compound, theory, binding energy [meV/Å²], spacing [Å], interface dipole [eV]
ZrSSe/MoS2 van der Waals heterostructure, r2SCAN+rVV10, 15.7, 3.40, -0.00465